First-principles data

Sr₂ScWO₆ (space group R3̄, No. 148) by r2SCAN+U => magnetic moment 0.00 μB/atom
CaAl₂O(BO₃)₂ (space group R3̄c, No. 167), T = 600 K by r²SCAN => median phonon MFP for thermal transport 2.2 nm, median group speed of heat-conducting phonon modes 3.2 km/s, median τ_ph (heat carriers) 0.75 ps